Simulation summary

[HSE] zinc-blende GaP (space group F-43m), interstitial Fe: nearest-neighbour distance d_NN of Fe (neighbour: P), charge +2 = 2.38 Å, nearest-neighbour distance d_NN of Fe (neighbour: P), charge +1 = 2.35 Å, nearest-neighbour distance d_NN of Fe (neighbour: Ga), charge 0 = 2.43 Å